Simulation summary

Crystal	Space group	Case	Theory	Remark	Substitution energy [eV]
HgTeSe$_{2}$	-	Sb-on-Se substitution in a sheet, 1/24 substitution	r2SCAN+D3(BJ)-ATM	-	0.99
AmO$_{2}$	#225	N-on-O substitution, 1/16 substitution	r²SCAN	-	4.20
NiAs-type PtSn	P63/mmc	Fe substituting for Pt, 1 in 16	vdW-DF-cx	doubtful: it includes the strain energy of another functional's geometry	1.46
FePt3	P4/mmm	W substituting for Fe, 1 in 8	PET-OMat-S (machine-learned potential)	-	-0.31
FeAl$_{3}$	#136	Ru-on-Fe substitution, 1/8 substitution	r²SCAN	-	-1.10
ScIn$_{2}$AlN$_{4}$	#10	Ge-on-Al substitution, 1/4 substitution	DFT-LDA	doubtful: it includes the strain energy of another functional's geometry	3.27
TiPt2Se3Te3	P3m1	Br substituting for Te (site 3 of 3), 1 in 12	SevenNet-l3i5 (machine-learned potential)	doubtful: it includes the strain energy of another functional's geometry	0.27
Pt$_{2}$B	#194	Ru-on-Pt substitution, 1/16 substitution	GGA-PBEsol	-	0.35
HgP$_{2}$	#96	Sb-on-P substitution (next to 2 P), 1/32 substitution	GGA-PBEsol	-	0.64
Y$_{5}$Ge$_{3}$C	#193	Zn-on-Ge substitution, 1/12 substitution	PET-MAD-S 1.6 (machine-learned potential)	-	1.55
V7Ge	Pm-3	Al substituting for Ge, 1 in 4	HSE	-	1.15
Pd$_{2}$CuSn	#123	Ga-on-Sn substitution, 1/8 substitution	r2SCAN+SOC	doubtful: it includes the strain energy of another functional's geometry	-0.36
SrMg$_{4}$Y$_{3}$	#123	Ag-on-Mg substitution, 1/16 substitution	WC	doubtful: it includes the strain energy of another functional's geometry	-0.35
ZnGeO$_{3}$	#62	Pt-on-Ge substitution, 1/8 substitution	r²SCAN	-	3.74
Zn$_{3}$Ta$_{2}$O$_{8}$	#15	S-on-O substitution (site 4 of 4), 1/16 substitution	HSE	-	2.80
Ca$_{2}$MgAg$_{3}$	#164	Ta-on-Ca substitution (site 2 of 3), 1/12 substitution	GGA-PBEsol	-	2.12
X1-Lu$_{2}$SiO$_{5}$	-	Cu-on-Si substitution, 1/4 substitution	r2SCAN+rVV10	-	9.83
Na$_{2}$HgSnSe$_{4}$	#82	In-on-Hg substitution, 1/4 substitution	TM	doubtful: it includes the strain energy of another functional's geometry	-0.10
D88 Zr$_{5}$Si$_{3}$	-	In-on-Zr substitution (15-fold site), 1/20 substitution	SOGGA11	doubtful: it includes the strain energy of another functional's geometry	1.67
In$_{4}$Ga$_{2}$Te$_{3}$Se$_{3}$	#8	As-on-Te substitution (next to 2 Ga and 1 In), 1/9 substitution	optB88-vdW	doubtful: it includes the strain energy of another functional's geometry	1.06
GdNiO$_{3}$	#167	Sr-on-Gd substitution, 1/8 substitution	r²SCAN	doubtful: it includes the strain energy of another functional's geometry	2.75
TaRh$_{4}$Al$_{5}$	#123	Ge-on-Al substitution (site 1 of 3), 1/20 substitution	r²SCAN	-	1.95
Tl$_{3}$Cu$_{3}$Ta$_{2}$S$_{8}$	#1	As-on-S substitution (site 1 of 4), 1/16 substitution	r2SCAN+rVV10	-	2.21
YIn$_{7}$	#225	Cd-on-In substitution (next to 10 In and 2 Y), 1/28 substitution	SevenNet-0 (machine-learned potential)	-	0.06